First-principles data

| compound | symmetry | system | functional | remark | surface energy per unit area [J/m²] |
|---|---|---|---|---|---|
| CsCu$_{5}$O$_{3}$ | R-3m, #166 | (01-12) surface plane | r2SCAN+U+rVV10 | perhaps lowered by a distortion | 0.68 |
| LiBaPd | Pnma, #62 | (103) surface plane | r2SCAN | - | 0.51 |
| BaMgGa | P4/nmm, #129 | (001) surface plane | r2SCAN | - | 0.26 |
| CuGeO3 | P21/c | (100) surface | r2SCAN+U | - | 0.62 |
| Cs$_{2}$AgVTe$_{4}$ | Fddd, #70 | (011) surface plane | r2SCAN+rVV10 | - | 0.21 |
| Ba2Ir | P-3m1 | (0001) surface | r2SCAN+rVV10 | - | 0.19 |
| Li$_{3}$Ti$_{3}$Ta$_{5}$Ir$_{8}$Si$_{8}$ | R3m, #160 | (0001) surface plane | r2SCAN | may be polar | 1.91 |
| La$_{2}$SnO | P3$_{1}$21, #152 | (02-21) surface plane | r2SCAN | - | 0.79 |